Calculated properties

Ba3O (P63/mcm) by r2SCAN+rVV10 -> shear modulus μ 8 GPa, modulus of elasticity 20 GPa
FeWO4 (P2/c) by r2SCAN meta-GGA -> shear modulus μ 34 GPa, modulus of elasticity 93 GPa
W2Si3As3SeS3 (P-6) by r2SCAN+D4 -> shear modulus μ 21 GPa, modulus of elasticity 53 GPa
MoGeSi (I4mm) by r2SCAN meta-GGA -> shear modulus μ 173 GPa, modulus of elasticity 401 GPa
SrLa2Nb2WO12 (C2/c) by r2SCAN meta-GGA -> shear modulus μ 33 GPa, modulus of elasticity 90 GPa
CaN4 (Pnma) by DFT (PBEsol) -> shear modulus μ 27 GPa, modulus of elasticity 70 GPa
Ba4Al4Si3As (P-6m2) by r2SCAN+rVV10 -> shear modulus μ 37 GPa, modulus of elasticity 91 GPa
Au2TlSb (P-6m2) by r2SCAN meta-GGA -> shear modulus μ 19 GPa, modulus of elasticity 52 GPa
Ti4Ta4C5N3 (R-3m) by r2SCAN meta-GGA -> shear modulus μ 213 GPa, modulus of elasticity 520 GPa
Na2BeSe2 (Ibam) by r2SCAN+rVV10 -> shear modulus μ 19 GPa, modulus of elasticity 48 GPa
Al3SiP2ON7 (Pm) by r2SCAN meta-GGA -> shear modulus μ 95 GPa, modulus of elasticity 247 GPa
Rb2CdGe (Cmcm) by r2SCAN meta-GGA -> shear modulus μ 8 GPa, modulus of elasticity 20 GPa
Pb5Bi4Ge2Te13 (P-1) by r2SCAN+rVV10 -> shear modulus μ 22 GPa, modulus of elasticity 54 GPa
LiInSi (F-43m) by r2SCAN+rVV10 -> shear modulus μ 31 GPa, modulus of elasticity 78 GPa
Zn4MoO5 (P42/mmc) by r2SCAN+U -> shear modulus μ 39 GPa, modulus of elasticity 108 GPa
Co3Ge4Si3 (Im-3m) by r2SCAN meta-GGA -> shear modulus μ 91 GPa, modulus of elasticity 228 GPa